crystal; space group; method; result; experimental value
La2Ag2Ga; C2/m; r2SCAN; "n(Ga 4s) per atom summed over filled states 1.3; occupied Ga 4s band center relative to the Fermi level -6.18 eV; n(Ga 4p) per atom summed over filled states 2.4; occupied Ga 4p band center relative to the Fermi level -1.71 eV"; -
La2HgO2S2; P42/nmc; r2SCAN; "m*_DOS (electrons) 0.40 m_0; electron effective density of states (Nc) at 300 K 6.3e+18 per cm³; CB1–CB2 separation 0.17 eV; effective mass (holes) 0.99 m_0; valence band DOS mass 1.7 m_0; effective density of states in the valence band at 300 K 5.8e+19 per cm³"; -
Ag2Br8TeTl; P2/m; r2SCAN+rVV10; "CIELAB lightness 63; CIELAB a* (+ red, − green) -2; colour coordinate b* -4; chroma in the CIE L*a*b* colour space 4"; -
MnPd12Sc3; P4/mmm; r2SCAN; "volume magnetization μ0M 0.21 T; spin polarization P at the Fermi energy -1 %"; -
LaBO3 (lanthanum borate); Ama2; r2SCAN; "energy above the hull (EAH) 82 meV atom⁻¹; cohesive energy (E_coh) 6.99 eV per atom; mass density 4.76 g/cm3"; LaBO3 (high-temperature monoclinic, P21/m): density 5.12 g/cm³ (X-ray density)
CaPd3Bi2; C2/m; r2SCAN; volume 21.9 Å3/atom; -
TlBi2O4Cl; P4/mmm; r2SCAN; "O quadrupolar coupling magnitude 2.13 MHz; highest O NQR frequency 0.585 MHz"; -
Fe3Ge2O8; P21/c; r2SCAN+U; "m*_DOS (electrons) 7.7 m_0; electron effective density of states (Nc) at 300 K 5.3e+20 per cm³; CB1–CB2 separation within the CBM spin channel 0.00 eV; energy offset to the CBM of the other spin channel 0.09 eV; effective mass (holes) 44 m_0; valence band DOS mass 15 m_0"; -
Au5Pt5Sr2; Pmmm; r2SCAN; "elastic constant C11 272 GPa; elastic constant C12 102 GPa; elastic constant C13 93.9 GPa; elastic constant C22 210 GPa; elastic constant C23 92.1 GPa; elastic constant C33 201 GPa"; -
Au7In2Si2Sr; C2/m; r2SCAN; "interband contribution to ε2 at 0.5 eV 63; interband contribution to ε2 at 0.75 eV 40; interband contribution to ε2 at 1 eV 35; interband contribution to ε2 at 1.25 eV 36; interband contribution to ε2 at 1.5 eV 33; interband contribution to ε2 at 2 eV 20"; -
AgBa2GaRh; P4/nmm; r2SCAN; density of states at the Fermi level 0.51 per eV per atom; -
CaS2 (calcium disulfide); I4/mcm; r2SCAN shifted to the HSE06 gap; "theoretical offset of the absorption onset above the band gap 1.10 eV; direct absorption onset at α = 10 μm⁻¹ 3.87 eV; direct-transition absorption coefficient α(589 nm) 0.00 per μm; theoretical maximum power conversion efficiency of a 0.5 μm thick solar cell from direct absorption 1.6 %"; -